| Compound | Symmetry | Case | Functional | Remark | Result |
|---|---|---|---|---|---|
| wurtzite GaN | No. 186 | Ga_N, charge +3, spin 1/2, about Cs symmetry, nucleus: Ga with 2 N at 2.13 Å and 3 Ga at 2.38 to 2.39 Å, part of the defect and with the most spin | r2SCAN on HSE06 geometries | this charge is never the stable one; the sign means little, as η is near 1 | ⁶⁹Ga nuclear quadrupole coupling eQV_zz/h 31.3 MHz |
| β-Ga2O3 | C2/m | vacancy of Ga, charge 0, spin 1/2, on the Ga site with 4 O at a mean 1.84 Å, about C1 symmetry, nucleus: Ga with 4 O at 1.80 to 1.99 Å, 2.76 Å from the atom with the most spin | r2SCAN on HSE06 geometries | this charge is never the stable one | ⁶⁹Ga nuclear quadrupole coupling eQV_zz/h 48.0 MHz; Voronoi atomic spin population ρ -0.002 electrons |
| monoclinic InGaZnO4 | No. 10 | Cr_Ga, Ga and Zn ordered in rows, charge 0, spin 3/2, about Cs symmetry, nucleus: Ga with 5 O at 1.90 to 2.14 Å, 3.06 Å from the atom with the most spin | HSE06 | - | ⁶⁹Ga nuclear quadrupole coupling eQV_zz/h 7.00 MHz; quadrupole asymmetry parameter 0.34; Voronoi atomic spin population ρ 0.006 electrons; s-projected spin magnetization within the atom's PAW sphere 0.004 electrons; integrated p spin density inside the atomic PAW sphere 0.003 electrons |